Compound & Case & Theory & Remark & Result \\
\hline
Si-Ge bond oxidation by H$_{2}$O$_{2}$ + HF in water (SiGe, cluster model Si(GeH$_{3}$)(OH)$_{2}$-GeH$_{3}$) & 3 further explicit waters, etchant at 1 mol/L, its parts already together, an alternative to the lowest path found, multistep oxidation & ωB97M-V/SMD//B3LYP-D4 & this method missed its lab check; ωB97M-V's barriers for Ge and SiGe are far above those from measured etch rates & Gibbs energy barrier at 25 °C (largest rise from the reactants or any minimum reached first) 92.1 kJ/mol \\
gaseous RuF3(NH2)⁻ & quartet, anion of: amidotrifluororuthenium & ωB97X-D3(BJ) & - & zero-point energy 0.839 eV; lowest harmonic wavenumber 119 cm-1; highest harmonic wavenumber 3688 cm-1 \\